First-principles data

hydroxylated monoclinic HfO2(-111), with 2.3 terminal OH, 2.3 bridging OH and 2.3 H2O per nm², band of the bend of OH bonded to Hf (3 modes per cell), 1.3 nm² cell | DFT (PBEsol) (remark: not checked against measurements) | infrared band strength per cell for out-of-plane polarisation: 91 km/mol
Cp adlayer on Si-terminated NiSi2(111), cell cross-section 1.15 nm^2 | optB88-vdW//rev-vdW-DF2 (remark: not checked against measurements) | E_f per adsorbate at 0.9 nm⁻² (average, referenced to CH4(g) and H2(g)): 5.10 eV | E_f per adsorbate at 1.7 nm⁻² (average, referenced to CH4(g) and H2(g)): 5.18 eV | E_f per adsorbate at 2.6 nm⁻² (average, referenced to CH4(g) and H2(g)): 5.31 eV | E_f per adsorbate at 3.5 nm⁻² (average, referenced to CH4(g) and H2(g)): 5.38 eV | E_f per adsorbate at 4.3 nm⁻² (average, referenced to CH4(g) and H2(g)): 5.58 eV | E_f per adsorbate at 5.2 nm⁻² (average, referenced to CH4(g) and H2(g)): 5.65 eV
gas-phase reaction SiH(OMe)3 → Si(OMe)3 + H | a collision-limit estimate on PBE0-D3(BJ) (remark: not checked against measurements) | upper limit of log10 k∞ (k∞ in s⁻¹) at 200 °C: -26.1 | upper limit of log10 k∞ (k∞ in s⁻¹) at 300 °C: -18.7 | upper limit of log10 k∞ (k∞ in s⁻¹) at 400 °C: -13.4
amorphous phase of In-Ga-Zn-O with 1:3:2 cation stoichiometry, O atom (bonded to 2 Ga and 1 Zn; 3.07 Å from the defect) at an O vacancy holding one H (charge -1; as H on metal; the missing O was bonded to 2 Ga and 1 Zn; nearest metals Zn at 1.9 Å, Ga at 2.0 Å, Ga at 2.7 Å, Ga at 3.2 Å and In at 3.4 Å) | HSE06 on r2SCAN geometries (remark: such values missed their lab check; a learned potential made the glass; metals trap two of the electrons, and in HSE06 such forms are almost never as stable as charge +1) | electric quadrupole coupling constant C_Q of the O-17 nucleus: 5.01 MHz
H-covered Si(001)-2×1, with one P atom just under the site, reaction BH3(g) + H* → BH2* + H2(g) (exchange with a surface group; the two bonds swap partners) at a surface Si atom, 2.36 nm² cell | r2SCAN+rVV10 (remark: not checked against measurements) | energy of adsorption before reaction, with negative values for bound states: -0.88 eV | energy of the separated products relative to the separated reactants: -0.27 eV
scission of surface-bound CHCHO into surface-bound HCO and CH on Ir(211) | rev-vdW-DF2 (remark: not checked against measurements) | reaction energy relative to isolated adsorbed species, without coadsorbate interactions: -0.44 eV
amorphous phase of In-Ga-Zn-O with 2:1:1 cation stoichiometry, O atom (bonded to 1 In, 2 Ga and 1 Zn; 3.93 Å from the defect) at interstitial H (charge -1; as a hydroxyl; nearest metals Ga at 2.4 Å, In at 2.7 Å, In at 2.9 Å, Zn at 2.9 Å and In at 3.1 Å) | HSE06 on r2SCAN geometries (remark: such values missed their lab check; a learned potential made the glass; the structure isn't a minimum in HSE06; it may ionize in a larger cell; metals trap two of the electrons, and in HSE06 such forms are almost never as stable as charge +1; includes a lasting rearrangement of the glass; the sign means little, as η is near 1) | electric quadrupole coupling constant C_Q of the O-17 nucleus: -4.37 MHz
gaseous TaF | ωB97M-V//PBE0-D3(BJ) (remark: spin-orbit coupling is treated only roughly) | spin multiplicity of the ground state: 3
WO3 in P21/c, H on O's site, on the 4e site with 2 W neighbours at a mean 1.91 Å | r2SCAN with HSE06 band edges + a hydrogenic model with r2SCAN's band mass (remark: a lower state may be missing; the host's gap is unsure; this method missed its lab check) | ε(+/0) − Ev: 3.09 eV | Ec − ε(+/0): 0.01 eV
InGaZnO4 in a low-density amorphous state at 5.24 g/cm³, O atom (bonded to 1 In, 1 Ga and 1 Zn; 3.92 Å from the defect) at interstitial H (charge +1; as a hydroxyl; nearest metals Zn at 2.4 Å, In at 2.5 Å, In at 2.7 Å, In at 2.7 Å and Zn at 3.6 Å) | LAK on r2SCAN geometries (remark: such values missed their lab check; a learned potential made the glass) | electric quadrupole coupling constant C_Q of the O-17 nucleus: 4.41 MHz
the aqueous cleavage of the Si-N bond of Si(CH3)(NH2)2-NHSiH3 (a cluster model of SiCN) by HF with H3O⁺, 3 further explicit waters, etchant at 1 mol/L, its parts already together, associative path | ωB97M-V/SMD//B3LYP-D4 (remark: this method missed its lab check) | relative Gibbs energy of the pre-reactive complex (25 °C, separated reactants as zero): -36.5 kJ mol⁻¹ | activation free energy from the separated reactants to the first transition state (Si–F bond formation) at 25 °C: -29.3 kJ mol⁻¹ | ΔG of the first intermediate (adduct) vs. separated reactants at 25 °C: -104.2 kJ mol⁻¹ | Gibbs energy ΔG of the 2nd intermediate (addition complex) relative to the infinitely separated reactants at 25 °C: -52.2 kJ mol⁻¹ | G(INT3, adduct) − G(separated reactants) at 25 °C: -87.2 kJ mol⁻¹ | Gibbs free energy of the product complex relative to the separated reactants at 25 °C: -142.0 kJ mol⁻¹
beta-Ga2O3 in No. 12, interstitial P | DD-RSH-CAM (remark: a lower state may be missing; an unsure finite-size correction; the host's gap may be too wide; this method missed its lab check) | ε(5+/3+) − Ev: 3.76 eV | Ec − ε(5+/3+): 1.98 eV
Be–Nb pair (neutral atoms, isolated), putative electronic ground state | scalar-relativistic r2SCAN | highest occupied molecular orbital energy at a separation of 0.35 Å: -3.72 eV | highest occupied molecular orbital energy at a separation of 0.4 Å: -3.20 eV | highest occupied molecular orbital energy at a separation of 0.45 Å: -4.53 eV | highest occupied molecular orbital energy at a separation of 0.5 Å: -4.55 eV | highest occupied molecular orbital energy at a separation of 0.6 Å: -3.98 eV | highest occupied molecular orbital energy at a separation of 0.7 Å: -3.73 eV
H-covered, 2×1-reconstructed Si0.75Ge0.25(001) surface, reaction H* + H* → H2(g) (recombinative desorption) at the two atoms of one dimer (Si-H and Si-H), periodic surface cell, 2.41 nm² | ωB97M-V//r2SCAN+rVV10 with a CCSD(T) cluster correction (remark: r2SCAN+rVV10 missed its lab check on barriers; one random arrangement of the alloy) | reaction barrier: 2.92 eV | activation energy of the reverse reaction starting from the adsorbed products: 0.74 eV
SiO2 on Si0.75Ge0.25(110) biaxially strained to the Si lattice constant, Si atom (bonded to 3 Si at 2.33 to 2.37 Å; 2.3 Å from the defect's centre; 2.6 Å into the Si0.75Ge0.25 from the interface) at a Si vacancy (charge -2; 4.5 Å into the Si0.75Ge0.25 from the interface) in a stack | hybrid DFT (HSE06) (remark: one small model of the interface) | IAO atomic charge of silicon in the electronic ground state: -0.32 e
the aqueous cleavage of the Si-Si bond of Si(SiH3)F2-SiH3 (a cluster model of silicon) by HF2⁻ with NH4⁺, 3 further explicit waters, etchant at 1 mol/L, its parts already together, associative path | LC-ωPBE-D3(BJ)/SMD//B3LYP-D4 (remark: this method missed its lab check; in ωB97M-V/SMD it lies below a neighboring minimum, so is no barrier from that side) | ΔG_TS4 relative to the sum of the isolated reactants (transfer of 2 H, T = 25 °C): 49.7 kJ mol⁻¹
SnCl4 adsorbed on bare Mo(110), coverage 0.89 per nm², reacted: split into Sn (on Mo) and 4 × Cl (on Mo), 4 Sn-Cl bonds opened | rev-vdW-DF2 (remark: the same calculation in r2SCAN+rVV10 missed its lab check) | adsorption energy of the reacted state relative to the gas-phase molecule (negative if exothermic): -8.36 eV
transition state of the gas-phase reaction MoO2Br2 + Si(NH2)4 → MoO2(NHSi(NH2)3)Br + HBr, singlet path; second reactant: a molecular model of an amino group; surface modeled: silicon nitride | ωB97X-D3(BJ) (remark: another of the model's groups binds in the highest saddle, which may lie too low) | r(Mo–Br) for the bond being broken: 3.76 Å | Mayer bond order of the breaking Mo–Br bond: 0.09 | r(H–N) for the bond being broken: 1.53 Å | Mayer bond order of the breaking H–N bond: 0.18 | incipient Mo–N bond distance: 2.05 Å | Mayer bond order of the developing molybdenum–nitrogen bond: 0.75
alpha-quartz SiO2 in No. 154, S–vacancy complex (S(O)–V(O)), spin-polarized, total moment 1 μB at charge state +1 and 0 μB at charge state 0, not the lowest-energy structure but a metastable one at charge state 0 | HISS (remark: one charge is never the lowest (negative U); such values missed their lab check) | emission linewidth at 0 K for electron capture by the +1 charge state: 0.69 eV | emission bandwidth at 0 K for hole capture by a center of charge 0: 0.67 eV
single Ge atom adsorbed on a suspended 2H-WSe2 monolayer | r2SCAN+rVV10 (remark: not checked against measurements) | formation energy when neutral (from diamond-structure Ge): 2.96 eV
gas-phase dissociation BMe2(NEtMe) → BMe(NEtMe) + CH3 | B2GP-PLYP-D3(BJ)//ωB97X-D3(BJ) (remark: not checked against measurements) | bond dissociation energy at 0 K: 4.24 eV
a-ZrO2, reaction Zr-O + H2O → Zr-OH + H-O of one molecule with one Zr-O bond, one bond chosen as representative, 2.05 Å long, coordination 6 O at the attacked Zr and 3 Zr at the leaving O, angles to the bond at that O 99° and 125° | r2SCAN on r2SCAN+rVV10 geometries (remark: barely checked against measurements; a learned potential made the glass; other bonds change too; probably about 0.2 eV too low, to judge by coupled cluster on molecules; the search is unsure in glasses with a metal; includes the molecule's move from another atom, where it may react more easily; the attacked bond doesn't fully break) | ΔE‡ relative to the molecule's lowest minimum beside the bond: 0.89 eV
V–Cr pair (neutral atoms, isolated), lowest-lying state found, central collision (b = 0), energy in the centre-of-mass frame | scalar-relativistic MP2 (remark: not checked against measurements; far from CCSD(T), as second order isn't enough) | r_min(E = 10 eV): 1.152 Å | r_min(E = 30 eV): 1.047 Å
the gas-phase ion-pair formation e⁻ + Bi(NH2) → Bi⁺ + NH2⁻ + e⁻ | B2GP-PLYP-D3(BJ)//ωB97X-D3(BJ) (remark: not checked against measurements; an atom's spin-orbit lowering may be too small) | 0 K thermochemical threshold energy: 8.61 eV